According to PBEsol on r2SCAN+rVV10 geometries, a freestanding (011)-oriented Hf₀.₅Zr₀.₅O₂ thin film 8 cation layers thick, cut from the ferroelectric orthorhombic Pca2_1 phase (polarized along c, alternating planes of hafnium and zirconium, F⁻ attached to the positive face and fluorine substituted for oxygen on the negative face, 2 of each per 37 Å²) (remark: not checked against measurements) has an energy of the parent bulk crystal relative to the bulk monoclinic (P21/c) phase of 55.2 meV per cation.
At the LDA on r2SCAN+rVV10 geometries level, a free-standing (011) film of 10 cation layers cut from polar orthorhombic (Pca21) ZrO2 (polar axis c, bare) (remark: not checked against measurements) shows an energy of the parent bulk crystal relative to the bulk monoclinic (P21/c) phase of 40.1 meV per cation.